Computed values

Ag_Hf in HfPtSi (#62) (1-in-8 replacement) was studied in optPBE-vdW, where its substitution energy E_sub equals 2.98 eV. Al3InP4(010) surface (#8) (film 7.9 angstroms in thickness) was studied in mBEEF, where its ionization potential (IP) equals 6.15 eV.